aluminum nitride, Sc-vacancy pair (Sc_Al–V_N), charge 0, spin 1/2, about Cs symmetry, nucleus: Al with 3 N at 1.89 to 1.92 Å, 2.99 Å from the atom with the most spin, mean of 2 alike; DFT-HSE06 (remark: the sign means little, as η is near 1); e²qQ/h of ²⁷Al -5.15 MHz; quadrupole asymmetry parameter 0.95
a-In-Ga-O (cation ratio In:Ga = 2:1), O atom (bonded to 4 In; 2.83 Å from the defect) at an O vacancy (charge +2; the missing O was bonded to 4 In; nearest metals In at 2.2 Å, In at 2.4 Å, In at 2.6 Å, In at 2.7 Å and In at 3.5 Å); DFT-r2SCAN (remark: not checked against measurements; a learned potential made the glass; without the cell's charged background, about 0.2 eV higher per unit of positive charge; with the core hole its sign may differ); initial-state O 1s core-level shift (CLS) from the mean O binding energy in the defect-free film 0.62 eV; initial-state oxygen 1s core-electron binding energy minus that of the same atom without the defect 0.30 eV
amorphous In-Ga-Zn oxide (In:Ga:Zn = 4:1:1), O atom (bonded to 3 In and 1 Zn; 3.85 Å from the defect) at an O vacancy with one H 4.2 Å away (charge -1; as H on metal; the missing O was bonded to 1 In and 2 Ga; the metals nearest to the vacant site are Zn at 1.7 Å, In at 1.8 Å, In at 2.3 Å, In at 2.4 Å and Ga at 3.5 Å); HSE06 on r²SCAN geometries (remark: such values missed their lab check; a learned potential made the glass; metals trap two of the electrons, and in HSE06 such forms are almost never as stable as charge +1); C_Q(¹⁷O) -2.37 MHz
H-transfer step from adsorbed CH3C(C)OH to the Ir(100) surface, CH3C(C)OH* → CH2C(C)OH* + H*; harmonic transition-state theory on RPBE//rev-vdW-DF2; log₁₀ of the forward rate constant kf (s⁻¹) at 200 °C 0.9; log₁₀ of the forward rate constant kf (s⁻¹) at 300 °C 2.8; log₁₀ of the forward rate constant kf (s⁻¹) at 400 °C 4.2; log10 of the backward rate constant in site⁻¹ s⁻¹ at 300 °C and unit coverages 5.0
the aqueous conversion of [Y(C2O4)2(H2O)4]⁻ (dodecahedral, singlet, ligand bound by 4 carboxyl O) to [Y(C2O4)2(H2O)3]⁻ (pentagonal bipyramidal, singlet, ligand bound by 4 carboxyl O), balanced by liquid water; ligand, in any protonation state: oxalate; LC-ωPBE-D3(BJ)/SMD//B3LYP-D4 with no outer waters (remark: not checked against measurements); standard free energy change ΔG° at 25 °C 1.2 kJ/mol
Zn4SeS3 [P-43m, #215], O interstitial defect, an ordered alloy; DFT-r2SCAN; distance between O and its nearest neighbor S in the +1 charge state 1.60 Å; distance between O and its nearest neighbor S in the 0 charge state 1.67 Å; distance between O and its nearest neighbor Zn in the -2 charge state 1.98 Å
amorphous Al2O3 with surface OH, after rearrangement, recoil ejection of Al from the surface, kick along the outward normal to the Al atom, which has 4 Al-O bonds to the surface and lies 3.04 Å below the highest atom, 1.11 nm² cell at 0 K, one trajectory after a recoil of 20.33 eV; r²SCAN molecular dynamics (remark: a learned potential made the glass); normal kinetic energy of the Al atom at 4.53 fs 18.77 eV; normal kinetic energy of the Al atom at 9.34 fs 15.89 eV; normal kinetic energy of the Al atom at 13.73 fs 12.88 eV; normal kinetic energy of the Al atom at 19.75 fs 9.10 eV; normal kinetic energy of the Al atom at 26.98 fs 6.40 eV; normal kinetic energy of the Al atom at 33.96 fs 5.06 eV
gaseous AlH2(nPr), name: dihydrido(propyl)aluminium; G0W0@ωB97X-D3(BJ)//ωB97X-D3(BJ); BE of occupied level 1 (levels counted from the highest, degeneracies grouped) 10.0 eV
hydroxylated m-ZrO2(-111) slab with 4.5 bridge-bonded OH per nm² of surface, O atom (in C3H9NOZr; bonded to H and Zr, and to Zr of the surface) of the adsorbed product of the step (O)2Zr(NEtMe)2* + H2O → (O)2Zr(NEtMe)(OH)* + HNEtMe (earlier: Zr(NEtMe)4 binds at O-H and loses NEtMe as HNEtMe, then the grafted group loses NEtMe as HNEtMe to another O-H), coverage 0.75 per nm²; PBEsol ΔSCF on r²SCAN+rVV10 geometries (remark: not checked against measurements; the product may have lower forms); O 1s core-level shift with respect to O bound to 2 H atoms in gaseous H2O -3.91 eV
α-cristobalite SiO2(101) with 4.9 single silanols per nm², reaction Zn-O-H* + InMe3 → Zn-O-InMe2* + CH4 (next cycle's ligand exchange; following O-H* + ZnMe2 → O-ZnMe* + CH4 and then O-ZnMe* + H2O → O-Zn(OH)* + CH4; the grafted Zn is bonded to one O and one OH of the surface), 1.63 nm² cell; rev-vdW-DF2//r²SCAN+rVV10 (remark: r2SCAN+rVV10 missed its lab check on barriers; a lower path may exist; other bonds change too); back-reaction barrier from the surface-bound products 1.63 eV
monoclinic HfO2 [P21/c], Ca on Hf's site next to Ti on Hf's site, in its lowest form at each charge; DFT-r2SCAN (remark: the pair may not be bound; the supercell may bias an open shell's anisotropy; not checked against measurements); lowest diagonal component of the elastic dipole tensor in its principal axes, for charge state -3 and a Fermi level at the valence band edge (positive if it swells the crystal) 6.8 eV; elastic dipole P_mid (intermediate eigenvalue, positive for outward expansion of the crystal), charge -3, EF = VBM 8.2 eV; maximum principal elastic dipole, charge -3, EF − E_VBM = 0 (positive for expansion) 20.5 eV
WC [P-6m2], free-standing 0.71 nm thick (0001) film, 5 atomic layers, both faces W-terminated, with 6.8 Cl atoms/nm² adsorbed in an ordered layer on the top face; PBEsol + non-self-consistent spin-orbit coupling on rescaled r²SCAN geometries; DOS at EF per conductor atom 0.440 states/(eV atom)
zinc-blende GaAs [F-43m], Ga on As's site next to Te on As's site, charge 0, spin 1/2, about Cs symmetry, nucleus: As with 4 Ga at 2.45 to 2.46 Å, 4.1 Å from the atom with the most spin, mean of 2 alike; DD-PBE0 on HSE06 geometries (remark: the isotropic part lacks core polarization); isotropic part of the ⁷⁵As hyperfine interaction 20.8 MHz; ⁷⁵As anisotropic hyperfine constant b (A∥ = a + 2b) 13.9 MHz
a free-standing (110) film of 6 cation layers cut from rutile (P42/mnm) TiO2, 2×1 cell, bare, doped with 1 Sr for Ti and 1 O vacancy per 38 Å² cell, dopants in the middle layers; r²SCAN+rVV10 (remark: not checked against measurements; the k-mesh can miss a band edge); surface ionization potential on the side where the vacuum level lies higher 7.79 eV; E_vac − E_VBM at the surface with the lower E_vac 7.27 eV; electron affinity (E_vac − EC), higher-E_vac face 5.60 eV; electron affinity of the surface with the lower vacuum level 5.07 eV; theoretical band gap Eg (counting any surface states) 2.19 eV
the reaction AlH(N(CH3)2)* → Al(N(CH3)2)* + H* on Al/Cu-terminated η2-CuAl(001) (axes b < c < a); rev-vdW-DF2; transition-state Al–H bond length for the bond being broken 2.58 Å; imaginary frequency of the transition state (magnitude, rigid slab) 425 1/cm; net Bader charge on the adsorbate in the activated complex -0.49 e; change in forward activation energy on including zero-point energy -0.05 eV
the gas-phase protolysis WOClI3 + HI → WOI4 + HCl; CCSD(T)//ωB97X-D3(BJ) (remark: the same calculation in ωB97M-V missed its lab check on activation energies; its basis overbinds saddles with such heavy atoms, so the barrier is probably too low); H(TS) − H(separated reactants) at 298 K on the singlet (S = 0) surface 29.4 kJ/mol